Calculated properties

According to GGA-PBEsol, Y3Ni3Cd2N2 (space group R-3m) has a lowest ω_opt(Γ) (< 0 if imaginary) of -41.56 cm^-1.

According to GFN1-xTB (tight binding), Ga2Al4P5As (space group P3m1) has a lowest ω_opt(Γ) (< 0 if imaginary) of 44.19 cm^-1.

According to SOGGA, VRhTe (space group F-43m, No. 216) has a lowest ω_opt(Γ) (< 0 if imaginary) of 160.5 cm^-1.

At the PET-MAD-S 1.6 (machine-learned potential) level, lonsdaleite (C) shows a lowest ω_opt(Γ) (< 0 if imaginary) of 522.1 cm^-1.

At the PET-MAD-S 1.6 (machine-learned potential) level, CsHgScF6 (space group P312, No. 149) shows a lowest ω_opt(Γ) (< 0 if imaginary) of 46.75 cm^-1.

According to PET-MAD-S 1.6 (machine-learned potential), U2Nb (space group P6/mmm, No. 191) has a lowest ω_opt(Γ) (< 0 if imaginary) of 21.49 cm^-1.

At the r2SCAN+D3(BJ) level, CH3SiNO (space group Pnma, No. 62) (external pressure of 6 GPa) shows a lowest ω_opt(Γ) (< 0 if imaginary) of 92.26 cm^-1.

At the SevenNet-0 (machine-learned potential) level, CdSbSe2I (space group C2/m, No. 12) shows a lowest ω_opt(Γ) (< 0 if imaginary) of -30.86 cm^-1.

At the r²SCAN level, TaMnPd6 (space group P4/mmm, No. 123) shows a lowest ω_opt(Γ) (< 0 if imaginary) of 105.4 cm^-1.

At the PET-OMat-S (machine-learned potential) level, KCoSe2 (space group C2/c, No. 15) (remark: not the ground state) shows a lowest ω_opt(Γ) (< 0 if imaginary) of 49.03 cm^-1.

According to PET-OMat-S (machine-learned potential), MgFePd6 (space group I4mm, No. 107) has a lowest ω_opt(Γ) (< 0 if imaginary) of 94.78 cm^-1.

At the GGA-PBEsol level, NaLaTl2I6 (space group R3, No. 146) shows a lowest ω_opt(Γ) (< 0 if imaginary) of 22.99 cm^-1.

At the r²SCAN level, Mg2Cu (space group Fm-3m, No. 225) (at the lattice parameters of Mg2Ni) shows a lowest ω_opt(Γ) (< 0 if imaginary) of 220.7 cm^-1.

According to GGA-PBEsol, MnCN2 (space group P63/mmc, No. 194) (remark: not the ground state) has a lowest ω_opt(Γ) (< 0 if imaginary) of 49.30 cm^-1.

According to GGA-PBEsol, Sc2NbSb (space group P4/mmm, No. 123) has a lowest ω_opt(Γ) (< 0 if imaginary) of 135.7 cm^-1.

According to rVV10, ScBi2Se4 (space group R-3m, No. 166) has a lowest ω_opt(Γ) (< 0 if imaginary) of 20.75 cm^-1.

According to optPBE-vdW, B4P2AsSb (space group P3m1, No. 156) has a lowest ω_opt(Γ) (< 0 if imaginary) of 95.69 cm^-1.

According to MACE-MPA-0 (machine-learned potential), Nb3Ta5 (space group P4/mmm) has a lowest ω_opt(Γ) (< 0 if imaginary) of 32.79 cm^-1.

At the MACE-MPA-0 (machine-learned potential) level, BeAg2SiTe4 (space group I-42m, No. 121) shows a lowest ω_opt(Γ) (< 0 if imaginary) of 47.36 cm^-1.

According to MACE-MPA-0 (machine-learned potential), MnFeCo3Pd3 (space group P4mm) has a lowest ω_opt(Γ) (< 0 if imaginary) of 102.1 cm^-1.

At the PET-OMat-S (machine-learned potential) level, LiFeHfZrO6 (space group R3, No. 146) shows a lowest ω_opt(Γ) (< 0 if imaginary) of 134.2 cm^-1.

According to PET-OMat-S (machine-learned potential), La2YNi9 (space group R-3m, No. 166) has a lowest ω_opt(Γ) (< 0 if imaginary) of 73.79 cm^-1.

According to PET-OMat-S (machine-learned potential), Ag3NbSe2Te2 (space group Fmm2, No. 42) has a lowest ω_opt(Γ) (< 0 if imaginary) of -39.48 cm^-1.

According to GGA-PBEsol, Mn5Ga2Al (space group I4/mmm, No. 139) (remark: not the ground state) has a lowest ω_opt(Γ) (< 0 if imaginary) of 165.8 cm^-1.